DFT results

Within r2SCAN+rVV10, a neutral Ca-on-La antisite in CaLaCo4 in F-43m (24-atom cell, from the pure elements) is found to have a defect formation energy of 0.1 eV.

Neutral F in an interstitial position ($\mathrm{F_{i}}$) in Pt$_3$SnSeS$_7$ in Cm, monoclinic (24-atom supercell, elemental reference states) was studied in HSE06+D3(BJ) (remark: doubtful: it includes the strain energy of another functional's geometry), where its defect formation energy equals -0.4 eV.

A neutral N vacancy defect (VN) in Zr$_6$NO in R$\bar{3}$, rhombohedral (32-atom supercell, elemental reference states) was studied in DFT-HSE06 (remark: doubtful: it includes the strain energy of another functional's geometry), where its defect formation energy equals 4.0 eV.

A neutral Ti vacancy defect (VTi) in Zr$_2$TiNbN$_4$ in P4mm, tetragonal (32-atom supercell, elemental reference states) was studied in DFT-r2SCAN (remark: doubtful), where its defect formation energy equals 2.3 eV.